{"formula": "HfZrSi2O8", "sg": "No. 82", "xc": "PBEsol", "remark": "doubtful: it includes the strain energy of another functional's geometry", "formation enthalpy [eV atom⁻¹]": -3.2}
{"formula": "zinc blende SiGe", "sg": "No. 216", "xc": "PBE", "remark": "doubtful", "mixing energy relative to Si and Ge in the Fd-3m structure [meV atom⁻¹]": 32.14}
{"formula": "Cd2SeTe", "sg": "R3m", "case": "neutral Te vacancy (site 2 of 2), 32-atom cell", "xc": "PBEsol", "remark": "doubtful", "computed highest occupied to lowest unoccupied eigenvalue gap [eV]": 0.242}
{"formula": "In6AlGaN8", "sg": "No. 8", "xc": "SevenNet-0 (machine-learned potential)", "formation enthalpy [eV atom⁻¹]": -0.2}
{"formula": "Sn", "case": "(100) film, about 12 Å thick", "xc": "PBE", "remark": "doubtful: the k-mesh, or the interpolation on it, may be too coarse", "N(E) within ~0.2 eV of E_F [states/eV per atom]": 0.454}
{"formula": "SrCaOsH6", "sg": "No. 216", "case": "(110) facet, film 10.4 angstroms in thickness", "xc": "PW91", "VBM depth below vacuum [eV]": 4.0}
{"formula": "LiH2OBr", "sg": "No. 63", "case": "neutral interstitial oxygen (O_i), pure-element reservoirs, 40-atom supercell", "xc": "PBEsol", "formation energy [eV]": 0.6}
{"formula": "CsI3", "sg": "Pnma", "case": "(001) surface, 10.1 Å film", "xc": "PBEsol", "VBM depth below vacuum [eV]": 5.9}
{"formula": "PtNiGe2", "sg": "No. 26", "case": "(010) facet, film 5.9 angstroms in thickness", "xc": "LDA", "N(E) within ~0.2 eV of E_F [states/eV per atom]": 0.609}
{"formula": "TaNb3", "sg": "No. 225", "case": "(110) facet, film 9.4 angstroms in thickness", "xc": "PBE", "mean nearest-neighbor separation [angstrom]": 2.774, "separation of the film's two opposite outermost atomic planes [angstrom]": 6.847, "minimum atomic pair distance r_min [angstrom]": 2.763}
{"formula": "HfSnS2Se2", "sg": "No. 6", "xc": "SevenNet-0+D3(BJ) (machine-learned potential)", "remark": "without LO-TO splitting", "maximum zone-center phonon frequency (no LO-TO splitting) [1/cm]": 292}
{"formula": "CdO", "sg": "No. 136", "xc": "LDA", "computed highest occupied to lowest unoccupied eigenvalue gap [eV]": 0.000}
{"formula": "ZrS2", "case": "neutral S vacancy in a sheet, 36-atom cell", "xc": "PBEsol", "work function Φ [eV]": 5.2}
{"formula": "ZnO", "sg": "No. 136", "case": "(100) facet, film 8.4 angstroms in thickness", "lab value": "ZnO (P63mc): electron affinity 4.17 eV", "xc": "HSE06@PBE", "electron affinity χ [eV]": 4.4}
{"formula": "1T-PtSe2", "sg": "P-3m1", "case": "Cl substituting for Se, 1 in 18", "xc": "PBE+D3(BJ)", "cell parameter a [angstrom]": 3.766, "c-axis length [angstrom]": 4.864, "mean distance between the dopant and its 3 nearest neighbours [angstrom]": 2.593, "relative change in volume per atom [%]": 0.534}
{"formula": "AgAuCuSn", "sg": "No. 156", "xc": "PET-OMAD-S (machine-learned potential)", "formation enthalpy [eV atom⁻¹]": 0.1}